{"compound": "BaS8Sn2Sr3", "space_group": "C2, No. 5", "method": "DFT (PBEsol)", "mean atomic volume [Å³/atom]": 27}
{"compound": "NPtTi2", "space_group": "R-3m, No. 166", "method": "BEEF-vdW", "E_f [eV atom⁻¹]": -1.2}
{"compound": "PNO", "space_group": "P-4", "method": "HSE06 hybrid DFT", "calculated lowest direct bandgap [eV]": 6.142}
{"compound": "LiRh2In", "space_group": "Fm-3m", "method": "GAM", "mean atomic volume [Å³/atom]": 16}
{"compound": "C2CdNiO6", "space_group": "R-3, No. 148", "system": "biaxially strained by +2% in the (0001) plane, cell otherwise fixed", "method": "r²SCAN+rVV10", "net magnetic moment μ [μ_B/atom]": 0.2}
{"compound": "strontium metavanadate", "space_group": "C2/m, No. 12", "method": "DFT (PBEsol)", "crystal density [g/cc]": 3.213, "mean nearest-neighbor separation [Å]": 1.797, "unit-cell parameter a [Å]": 11.15, "lattice parameter b [Å]": 3.684, "lattice parameter c [Å]": 7.313, "β (conventional cell) [degrees]": 100.9}
{"compound": "BrMg2N", "space_group": "R3m, No. 160", "method": "v2-sregTM", "electron effective mass [m_e]": 0.21}
{"compound": "GaLaNi2", "space_group": "R-3m, No. 166", "system": "keeping the LaNi2Si lattice", "method": "r2SCAN meta-GGA", "mean nearest-neighbor separation [Å]": 2.530, "average of the 6 shortest interatomic distances from the Ga site [Å]": 2.358}
{"compound": "BCl", "space_group": "P42/nmc, No. 137", "system": "under 1.5 GPa pressure", "method": "HSE06+D3", "lowest zone-center optical phonon frequency (negative if imaginary) [cm^-1]": 41.22}
{"compound": "MgVO3", "space_group": "Cmcm", "method": "PBEsol+DMFT", "maximum PM-phase persistent d-shell moment [μ_B]": 1.011, "maximum instantaneous local moment of a d shell [μ_B]": 1.585}
{"compound": "O3Sr2Zn", "space_group": "Immm, No. 71", "method": "rigid-ion Morse (force field)", "lowest zone-center optical phonon frequency (negative if imaginary) [cm^-1]": -193.0}
{"compound": "Cd5S4Te", "space_group": "R3m", "measured": "CdS0.8Te0.2 (alloy, wurtzite, P63mc): optical gap = 2.0 eV (film, direct allowed transition, optical transmission)", "method": "HSE06 hybrid DFT", "calculated lowest direct bandgap [eV]": 0.650, "hole conductivity effective mass (directional harmonic mean) [m_e]": 0.328}
{"compound": "Na3AgCl3Br", "space_group": "Pm-3m", "method": "DFT (PBEsol)", "lowest zone-center optical phonon frequency (negative if imaginary) [cm^-1]": 39.08, "direction-averaged optical dielectric constant": 3.358, "polarization-averaged long-wavelength refractive index": 1.833, "birefringence (n_e − n_o)": 0.000}
{"compound": "TlLaTe2", "space_group": "R3m", "system": "on the lattice of KLaTe2", "method": "MS2", "calculated lowest direct bandgap [eV]": 2.030}
{"compound": "columbium carbide", "space_group": "Amm2, No. 38", "method": "r²SCAN+SOC", "average DOS within approximately ±0.4 eV of the Fermi level [states/eV per atom]": 0.719}
{"compound": "InN4Sc2Y", "space_group": "C2/m, No. 12", "method": "PET-OMAD-S+D3(BJ) (machine-learned potential)", "G_Hill [GPa]": 120.8, "isotropic Young's modulus in the Voigt–Reuss–Hill (VRH) scheme [GPa]": 299.2, "ν_VRH": 0.239, "longitudinal wave velocity of the polycrystalline aggregate [km/s]": 7.621, "polycrystalline transverse sound velocity [km/s]": 4.464, "θ_D from elastic constants [K]": 644.0}